First-principles data

When a bilayer of GaSe-type In2SSe (Se-In-In-S from the bottom) on InSe in AbbA AbbA stacking (sites lettered from the bottom, anions in capitals, strained to a common lattice) is calculated with rev-vdW-DF2 (remark: not checked against measurements; sensitive to the choice of valence shells), the E − E(AbbA BccB) is 85.43 meV per unit cell and the vertical distance between the nearest atomic planes of adjacent layers is 3.759 Å.

When a parallel bilayer of InSe in AbbA AbbA stacking (at +2% biaxial strain, sites lettered from the bottom, anions in capitals) is calculated with r2SCAN+rVV10 (remark: not checked against measurements), the E − E(AbbA BccB) is 95.75 meV per unit cell and the vertical distance between the nearest atomic planes of adjacent layers is 3.902 Å.